| Formula | System | Theory | Remark | Smallest-magnitude principal value of the ¹³⁹La hyperfine tensor [MHz] | Intermediate-magnitude principal value of the ¹³⁹La hyperfine tensor [MHz] | ¹³⁹La A-tensor principal component (largest in magnitude) [MHz] |
|---|---|---|---|---|---|---|
| A-lanthanum sesquioxide | complex of H in an interstitial position and an O vacancy, charge -2, spin 3/2, on the O site with 4 La at a mean 2.39 Å, about C3v symmetry, nucleus: La with 1 H at 2.33 Å and 6 O at 2.37 to 2.90 Å, 3.78 Å from the atom with the most spin, mean of 3 alike | HSE | hardly checked against measurements for such a metal; the ground state is unsure; the orbital term is left out, and may be large; the isotropic part lacks core polarization | 60.9 | 67.9 | 81.7 |